Computed values

- Sr2SiF8 (001) surface [C2/m, no. 12], 13.1 Å thick film: PBEsol ionisation energy 6.3 eV
- Si2CGe (010) surface [Cm, no. 8], 10.0 Å thick film: r2SCAN ionisation energy 4.9 eV
- SrMn2F6 [P-31m], (10-11) surface, 10.5 Å film: r2SCAN ionisation energy 5.0 eV
- K2Pd3Te4 [Fmmm], (001) surface, 6.7 Å film: HSE06 ionisation energy 3.9 eV
- AgZnGaS3 [Cm], (010) surface, 9.5 Å film: HSE06 ionisation energy 6.6 eV
- LuHOSe (010) surface [P21/m, no. 11], 3.9 Å thick film: TASK ionisation energy 5.1 eV
- AuInTe2 [Pccm, no. 49], sheet, 4 ML: rVV10 ionisation energy 5.3 eV
- Hf2TiS5Se, sheet: LDA ionisation energy 6.2 eV
- Sc2BiSbTe6 [Pm, no. 6], sheet, 2 ML: r2SCAN+rVV10 (remark: doubtful) ionisation energy 3.6 eV
- LaOBr, (101) film, approx. thickness 14 Å, Sb instead of the outermost La: r2SCAN ionisation energy 6.1 eV
- TbH2O2Cl [P21/m], (010) surface, 5.4 Å film: HSE03 (remark: not the ground state) ionisation energy 7.4 eV
- Be2ZnSe3 [Cc], (010) surface, 16.9 Å film: BEEF-vdW ionisation energy 6.0 eV